Simulation summary

Task: estimate the r2SCAN result for hexagonal strontium tantalum oxide SrTa4O11 in P6322.
Answer: phonon thermal conductivity κph in the direction where it is highest, from the Boltzmann equation with r2SCAN at 300 K 3.09 W/mK